Computed values

| crystal | space group | functional | Mn spin moment [μ_B] | expt. |
|---|---|---|---|---|
| cubic perovskite thallium manganese trichloride | - | BEEF-vdW | 4.37 | TlMnCl3 (phase not stated): ordered moment 4.7 μB (for Mn, 77 K) |
| monoclinic perovskite bismuth manganese trioxide | C2/c | r²SCANh | 3.36 | BiMnO3 (monoclinic perovskite, C2): ordered moment 3.2 μB (for Mn, 20 K, neutron powder diffraction) |
| β-MnS | F-43m | RPBE | 3.98 | ordered moment 5 μB (β, for Mn, 4.7 K) |
| barium manganese trioxide | P6$_{3}$mc | PBE | 2.21 | BaMnO3 (hexagonal, P63/mmc): ordered moment 3 μB (for Mn, 1.8 K) |